First-principles data

When AlNbO4 (Pnc2) (-2.25% (100) biaxial strain, out-of-plane dimension fixed) is calculated with PBEsol (remark: without LO-TO splitting), the highest zone-center phonon is 914 cm-1. We ran MACE-MPA-0 (machine-learned potential) on Sr2HfNbO6 (I4/m) (remark: without LO-TO splitting) and found that its highest zone-center phonon is 695 cm-1. When a two-dimensional (2D) nanosheet of MoS2 (biaxial in-plane strain ε = +1.2%) is calculated with PBEsol (remark: without LO-TO splitting), the highest zone-center phonon is 467 cm-1. When Pb2TiNbO6 (P4/mmm) is calculated with MACE-MPA-0 (machine-learned potential) (remark: without LO-TO splitting), the highest zone-center phonon is 455 cm-1.